Simulation summary

| Formula | Symmetry | System | Theory | Remark | Net spin moment of the cell [μB] | Largest spin moment on one atom [μB] |
|---|---|---|---|---|---|---|
| orthorhombic CdSnGe2O7 | Imma | point defect Cu_Cd, 1-in-4 replacement | optB88-vdW | - | 1 | 0.552 |
| cubic La2Zr2O7 | Fd-3m | point defect H_O (next to 4 La), 1-in-28 replacement | DFT (r2SCAN) | - | 1 | 0.066 |
| rhombohedral HNiOF | R3m | point defect V_Ni^0, calculated in a cell of 28 atoms | LDA+U | - | 14 | 1.863 |
| rhombohedral Ba3Sc4O9 | R-3m | point defect Rb_Ba (9-fold site), doped with 8.33% rubidium | DFT (r2SCAN) | doubtful: the moment doesn't fit the electron count, so bands are partly filled on this k-mesh | 0.827 | 0.047 |
| monoclinic Zn2GeSi2O8 | C2/m | point defect Sb_Si, doped with 16.7% antimony | r2SCAN+D3(BJ)-ATM | - | 1 | 0.212 |
| triclinic KCl3 | P-1 | point defect S_Cl (4-fold site), 1-in-24 replacement | DFT (LDA) | - | 1 | 0.729 |
| hexagonal Mg14MnGa | P-6m2 | point defect Mn_Mg^0 (next to 12 Mg), calculated in a cell of 48 atoms | hybrid DFT (HSE06) | - | 17.76 | 4.638 |
| cubic Ba2HoSbO6 | Fm-3m | point defect Hf_Sb, 1-in-4 replacement | DFT (PBEsol) | not the ground state; doubtful | 8.715 | 3.961 |
| CsTe | Pbam | P substituting for Te, 1 in 16 | DFT (PBEsol) | - | 1 | 0.363 |
| monoclinic Cu2CrGaO4 | C2/m | point defect Cd_Cu, 1-in-8 replacement | DFT (r2SCAN) | - | 0.969 | 2.561 |
| trigonal Sc3GaAl2N6 | P-3m1 | point defect V_Sc^0 (site 1 of 2), calculated in a cell of 48 atoms | DFT (PBEsol) | doubtful: the moment doesn't fit the electron count, so bands are partly filled on this k-mesh | 0.642 | 0.134 |
| monoclinic CuInW2O8 | P2 | point defect N_O (site 3 of 4), 1-in-16 replacement | DFT (PBEsol) | - | 1 | 0.403 |
| ferroelectric LiNbO3 | R3c | point defect Zn_Li, 1-in-8 replacement | r2SCAN0 | doubtful | 0.500 | 0.095 |
| CaAg2GeF8 | Cmmm | neutral Ge-on-Ag antisite, 24-atom cell | DFT (r2SCAN) | - | 1 | 0.227 |
| NiRe2O8 | P-3m1 | W substituting for Re, 1 in 6 | r2SCAN+rVV10 | - | 7 | 1.821 |
| orthorhombic MgCd2Hg2S5 | Imm2 | point defect V_Cd^0 (site 2 of 2), calculated in a cell of 30 atoms | GAM | doubtful: the moment doesn't fit the electron count, so bands are partly filled on this k-mesh | 1.592 | 0.187 |